Computed values

* La2Mn2In (P4/mbm): PBE formation energy 0.01 eV/atom
* trigonal SnGeTe4 (P-3m1): MACE-MPA-0 (machine-learned potential) (remark: doubtful: it includes the strain energy of another functional's geometry) formation energy -0.07 eV/atom
* tetragonal Gd2PdGa8Al4 (P4/nbm): PBE+U formation energy -0.37 eV/atom
* orthorhombic KFeHf2O6 (Amm2): r2SCAN (remark: not the ground state) formation energy -2.73 eV/atom
* rhombohedral In3Al2As4Sb (R3m): PBE+D3 formation energy -0.25 eV/atom
* CdMg5O6 (Cm): MACE-MPA-0 (machine-learned potential) formation energy -2.48 eV/atom
* tetragonal In2GaAs3 (I-4m2): r2SCAN (remark: doubtful: it includes the strain energy of another functional's geometry) formation energy -0.39 eV/atom
* trigonal Pb2SbBr (P3m1): PET-MAD-S 1.6 (machine-learned potential) formation energy -0.44 eV/atom
* rhombohedral Mg3Al2O6 (R3m): PBE+D3 formation energy -2.82 eV/atom
* monoclinic ZrTa3Si4 (Pm): r2SCAN formation energy -0.55 eV/atom
* tetragonal Pb2ZrSnO6 (P4/mmm): SCAN (remark: doubtful: it includes the strain energy of another functional's geometry) formation energy -2.16 eV/atom
* InAlN2 (Pmc21): PBE formation energy -0.58 eV/atom
* Ti3TaSi8 (Cm): PBEsol formation energy -0.59 eV/atom
* YHF2 (P4/mmm): SevenNet-0 (machine-learned potential) formation energy -2.79 eV/atom
* trigonal RuPdNiSi6 (P3m1): r2SCAN+rVV10 formation energy -0.28 eV/atom
* SnSiO4 (Cmmm): WC (remark: doubtful: it includes the strain energy of another functional's geometry) formation energy -2.09 eV/atom
* orthorhombic Sc3InN4 (Pmmm): PBE formation energy -1.32 eV/atom
* tetragonal SnZr2GeO8 (P-4m2): PBE (remark: doubtful: it includes the strain energy of another functional's geometry) formation energy -2.27 eV/atom
* W3VS6Se2 (P3m1): LDA (remark: doubtful: it includes the strain energy of another functional's geometry) formation energy -0.92 eV/atom
* rhombohedral InAl3O6 (R3): r2SCAN formation energy -2.88 eV/atom
* rhombohedral CaLa2SnO6 (R-3): SevenNet-l3i5 (machine-learned potential) formation energy -2.83 eV/atom
* rhombohedral GeBiSbSe4 (R3m): rev-vdW-DF2 formation energy -0.07 eV/atom
* Pd2GeSi (P21/m): PBE formation energy -0.49 eV/atom
* cubic Ba2ZrNbO6 (Fm-3m): SevenNet-l3i5 (machine-learned potential) formation energy -2.98 eV/atom
* cubic LiMgF3 (Pm-3m): PBE formation energy -3.03 eV/atom
* monoclinic PtPdGe2 (P21/m): PET-OMat-S (machine-learned potential) formation energy -0.47 eV/atom
* cubic Eu6Os7Ga16 (Fm-3m): PBE+U formation energy -0.20 eV/atom
* rhombohedral Mn2Co4HgGe (R-3m): SevenNet-l3i5 (machine-learned potential) formation energy 0.01 eV/atom
* beta-Mg2P2O7 (C2/m): LAK formation energy -2.85 eV/atom
* VSe2 (P-3m1): SevenNet-l3i5 (machine-learned potential) (remark: doubtful: it includes the strain energy of another functional's geometry) formation energy -0.64 eV/atom
* trigonal Ba3SrTaNbO9 (P3m1): PBE (remark: doubtful: it includes the strain energy of another functional's geometry) formation energy -2.94 eV/atom
* tetragonal Ce2AsO2 (I4/mmm): SevenNet-0 (machine-learned potential) formation energy -2.72 eV/atom